Simulation summary

[r2SCAN] rhombohedral CaUO4, spin-unpolarized: ΔHf = -3.5 eV per atom; vs measured: CaUO4 (R-3m): formation enthalpy -2002.3 kJ/mol (298.15 K, solution calorimetry)